Computed values

Formula & Space group & Case & Theory & Remark & Result \\
\hline
tetragonal ScZn2Ga2 & I4/mmm, No. 139 & (100)-oriented surface, 5.9 Å thick film & DFT-HSE06 & doubtful: it includes the strain energy of another functional's geometry & surface energy per unit area 1.33 J/m2 \\
inverse perovskite La3InO & - & - & DFT-HSE06 & - & DOS within ~0.4 eV of EF 0.509 states/eV per atom \\
orthorhombic Pd5Sn & Cmmm, No. 65 & neutral Sn on the Pd site (site 1 of 3), 36-atom supercell, Pd-rich conditions & r2SCAN+D3(BJ)-ATM & - & defect formation energy 1.87 eV \\
Mg3Ni2In2 & R-3m & (10-11) surface, 11.5 Å film & DFT-HSE06 & doubtful: it includes the strain energy of another functional's geometry & surface energy per unit area 0.96 J/m2 \\